Calculated properties

Crystal, Space group, Case, Functional, Integrated spin magnetization in the atom's Voronoi volume [electrons]
alpha-quartz SiO2, P3221, "C on O's site next to P on Si's site, charge +1, spin 1, about C1 symmetry, nucleus: P with 3 O at 1.53 Å and 1 C at 1.71 Å, part of the defect, 1.71 Å from the atom with the most spin", DD-PBE0 on HSE06 geometries, 0.061